{"formula": "aqueous cleavage of the Si-O bond of Si(OH)2(O⁻)-OSiH3 (a cluster model of SiO2 in an alkali) by water", "case": "associative mechanism, in pure water, 3 extra water molecules treated explicitly", "xc": "PBE0-D3(BJ)/SMD//B3LYP-D4", "remark": "this method missed its lab check", "Gibbs free energy of the reactant complex relative to the separated reactants at 25 °C [kJ mol⁻¹]": -25.2, "first transition-state free energy referenced to the reactants at infinite separation (silicon–oxygen bond formation, 25 °C) [kJ mol⁻¹]": 34.7, "ΔG of the adduct intermediate with respect to the separate reactants at 25 °C [kJ mol⁻¹]": 7.8, "ΔG of TS2 vs. separated reactants (Si–O cleavage, 25 °C) [kJ mol⁻¹]": 29.1, "relative Gibbs energy of the post-reaction complex (25 °C, separated reactants as zero) [kJ mol⁻¹]": -24.1}
{"formula": "wet-etch step in which aqueous H2F3⁻ breaks the Ge-Si bond of the SiGe cluster model Ge(SiH3)(OH)2-SiH3", "case": "extra explicit H2O: 3, etchant: 1 mol/L, pathway: direct, no adduct", "xc": "ωB97M-V/C-PCM//B3LYP-D4", "remark": "this method missed its lab check", "Gibbs free energy of the reactant complex relative to the separated reactants at 25 °C [kJ mol⁻¹]": 19.3, "Gibbs free energy of the first transition state (Ge–F formation, Ge–Si cleavage and H transfer) relative to the separated reactants at 25 °C [kJ mol⁻¹]": 142.5, "ΔG(INT) relative to isolated reactants (bond cleaved, new group on central atom, T = 25 °C) [kJ mol⁻¹]": 140.1, "ΔG(TS2, 2 H transfers) vs. separated reactants at 25 °C [kJ mol⁻¹]": 138.5, "relative Gibbs energy of the post-reaction complex (25 °C, separated reactants as zero) [kJ mol⁻¹]": -16.9}
{"formula": "the aqueous cleavage of the Si-Sn bond of SiF3-SnH3 (a cluster model of SiGeSn) by OH⁻", "case": "3 further explicit waters, etchant at 1 mol/L, associative path", "xc": "DLPNO-CCSD(T)/CBS//B3LYP-D4 plus ωB97M-V/SMD solvation", "remark": "this method missed its lab check", "Gibbs free energy of the reactant complex relative to the separated reactants at 25 °C [kJ mol⁻¹]": 38.2, "free energy of intermediate 1 (adduct) at 25 °C with respect to the separated reactants [kJ mol⁻¹]": -61.9, "ΔG of TS2 vs. separated reactants (Si–Sn cleavage, 25 °C) [kJ mol⁻¹]": -46.9, "Gibbs free energy of the second intermediate (bond cleaved, new group on the central atom) relative to the separated reactants at 25 °C [kJ mol⁻¹]": -71.1, "Gibbs energy of the third activated complex (Si-O bond forming) minus the summed Gibbs energies of the individual reactants at 25 °C [kJ mol⁻¹]": -69.4, "G_rel of intermediate 3 (bond cleaved, new substituent on the central atom, 25 °C, zero at isolated reactants) [kJ mol⁻¹]": -77.5}
{"formula": "cleavage of the Si–Si bond in the Si cluster model Si(SiH3)2(OH)-SiH3 by NH3 in water", "case": "extra explicit H2O: 3, etchant: 1 mol/L, pathway: direct, no adduct", "xc": "ωB97M-V/C-PCM//B3LYP-D4", "remark": "this method missed its lab check", "Gibbs free energy of the reactant complex relative to the separated reactants at 25 °C [kJ mol⁻¹]": 21.4, "free energy of activation for step 1 (Si-Si bond rupture with Si-N bond formation) relative to the separate reactants at 25 °C [kJ mol⁻¹]": 121.4, "ΔG(INT) relative to isolated reactants (bond cleaved, new group on central atom, T = 25 °C) [kJ mol⁻¹]": 110.9, "ΔG of TS2 vs. separated reactants (H transfer, 25 °C) [kJ mol⁻¹]": 113.5, "relative Gibbs energy of the post-reaction complex (25 °C, separated reactants as zero) [kJ mol⁻¹]": -32.1}
{"formula": "H3PO4-mediated Si–O bond hydrolysis in Si(OSiH3)F2–OSiH3 (SiO2 cluster model) in water", "case": "3 additional explicit water molecules, 1 M etchant, associative mechanism", "xc": "ωB97M-V/C-PCM//B3LYP-D4", "remark": "this method missed its lab check", "Gibbs free energy of the reactant complex relative to the separated reactants at 25 °C [kJ mol⁻¹]": 25.2, "first transition-state free energy referenced to the reactants at infinite separation (silicon–oxygen bond formation, 25 °C) [kJ mol⁻¹]": 53.9, "free energy of intermediate 1 (adduct) at 25 °C with respect to the separated reactants [kJ mol⁻¹]": 50.5, "Gibbs free energy of the second intermediate (adduct) relative to the separated reactants at 25 °C [kJ mol⁻¹]": 52.2, "G_rel of the 3rd intermediate (adduct, T = 25 °C, zero at isolated reactants) [kJ mol⁻¹]": 64.2, "relative Gibbs energy of the post-reaction complex (25 °C, separated reactants as zero) [kJ mol⁻¹]": 42.1}
{"formula": "aqueous oxidation of the Si-Si bond of Si(GeH3)2(OH)-SiH3 (a cluster model of SiGe) by peracetic acid", "case": "multistep oxidation in 1 M etchant with 3 extra explicit solvent waters", "xc": "ωB97M-V/C-PCM//B3LYP-D4", "remark": "this method missed its lab check", "Gibbs free energy of the reactant complex relative to the separated reactants at 25 °C [kJ mol⁻¹]": 24.5, "first transition-state Gibbs energy referenced to infinitely separated reactants (silicon–oxygen bond formation and 2 hydrogen transfers, 25 °C) [kJ mol⁻¹]": 88.2, "ΔG of the adduct intermediate with respect to the separate reactants at 25 °C [kJ mol⁻¹]": 86.0, "free energy of the second transition state (formation of the Si-O bond with cleavage of the Si-Si and O-O bonds) with respect to the isolated reactants at 25 °C [kJ mol⁻¹]": 102.3, "relative Gibbs energy of the post-reaction complex (25 °C, separated reactants as zero) [kJ mol⁻¹]": -505.2}
{"formula": "aqueous-phase scission of the silicon–oxygen bond in Si(OSiH3)(OH)2-OSiH3 (a molecular model for SiO2) by HF", "case": "4 additional explicit water molecules, 1 M etchant, associative mechanism", "xc": "ωB97M-V/SMD//B3LYP-D4", "remark": "this method missed its lab check", "Gibbs free energy of the reactant complex relative to the separated reactants at 25 °C [kJ mol⁻¹]": 20.2, "first transition-state free energy referenced to the reactants at infinite separation (silicon–fluorine bond formation, 25 °C) [kJ mol⁻¹]": 59.5, "free energy of intermediate 1 (adduct) at 25 °C with respect to the separated reactants [kJ mol⁻¹]": 41.9, "Gibbs free energy of the second intermediate (adduct) relative to the separated reactants at 25 °C [kJ mol⁻¹]": 45.2, "G_rel of the 3rd intermediate (adduct, T = 25 °C, zero at isolated reactants) [kJ mol⁻¹]": 43.6, "relative Gibbs energy of the post-reaction complex (25 °C, separated reactants as zero) [kJ mol⁻¹]": 17.0}
{"formula": "hydrolytic cleavage of the molybdenum–oxygen bond of the MoO3 model compound MoO2(OH)-OMoO2OH by H3O⁺ in aqueous acid", "case": "extra explicit H2O: 3, etchant: 1 mol/L, reaction type: hydrolysis", "xc": "ωB97M-V/SMD//B3LYP-D4", "remark": "this method missed its lab check; probably too high, as the hydronium must stay beside the bond; includes the metal's uptake of water; the metal may hold too few waters; forms with a further bridge, which can be much lower, were left out", "Gibbs free energy of the reactant complex relative to the separated reactants at 25 °C [kJ mol⁻¹]": 37.4, "relative Gibbs energy of the post-reaction complex (25 °C, separated reactants as zero) [kJ mol⁻¹]": 59.8}